Computed values

crystal & functional & spin-orbit-induced spin splitting in the valence band [meV] & spin-splitting parameter α of the valence band [eV Å] & spin-orbit-induced spin splitting in the conduction band [meV] & conduction-band spin-splitting coefficient α [eV Å] \\
\hline
monoclinic K$_3$Co(CN)$_6$ & r2SCAN+SOC & 0.00 & 0.00 & 0.00 & 0.00 \\